When GeSiSn$_2$ [P$\bar{4}$m2] (at 1.5 GPa) is calculated with PBE+D3, the lowest optical-branch frequency at the BZ center (negative for an imaginary mode) is 53.02 cm^-1.
We ran GGA-PBEsol on Bi$_6$NaY [P4/mmm] (+2.25% uniaxial strain along [001]) and found that its average volume per atom is 29.1 Å3/atom.
We ran r²SCAN on Ge$_2$Pt [Pnnm] (+2% biaxial strain in the (001) plane, other dimensions held) and found that its density of electronic states g(E) within roughly 0.2 eV on either side of the Fermi level is 0.360 states/eV per atom, its strain energy is 14.62 meV atom⁻¹ and its average in-plane normal stress (+ tensile, − compressive) is 6.480 GPa.
We ran PBE+D3(BJ) on HfS$_2$Se$_2$Sn [P3m1] (at 2 GPa) and found that its volume strain ε$_V$ is -5.096 %.
When CdO$_2$Sn [Pmm2] is calculated with HSE06@PBE (remark: doubtful: the step to a band edge, which was taken from another method's bands, may not hold here), the calculated electronic band gap is 0.85 eV.
When BiGaN$_3$Y [P3m1] is calculated with LDA, the average volume per atom is 13.1 Å3/atom.
We ran r²SCAN on CdHgTe$_2$ [Pmc2$_1$] (+3.6% uniaxial strain along [100], other dimensions held) and found that its average nearest-neighbor distance is 2.866 Å, its smallest first-neighbour distance of cadmium is 2.865 Å and its maximum first-shell Cd–neighbour separation r$_{max}$ is 2.883 Å.
We ran GGA-PBEsol on Co$_8$Ge$_3$Si [P$\bar{6}$m2] (remark: doubtful: it includes the strain energy of another functional's geometry) and found that its formation enthalpy is -0.18 eV/atom.
We ran GGA-PBEsol on TiSiO4 [P2] and found that its formation enthalpy is -2.87 eV/atom.
When an atomically thin sheet of Ge$_2$PtS$_3$Se$_3$ (+1% biaxial strain in its plane) is calculated with GGA-PBE (remark: doubtful), the EA is 4.98 eV.
When matlockite-type BaFCl [P4/nmm] is calculated with r²SCAN, the temperature of fusion (T$_{fus}$) is 1155 K. Experiment gives it a melting point of 1281 K (PbFCl type).
We ran MACE-MPA-0 (machine-learned potential) on CaO$_6$SrTi$_2$ [P4/mmm] and found that its average volume per atom is 12.0 Å3/atom.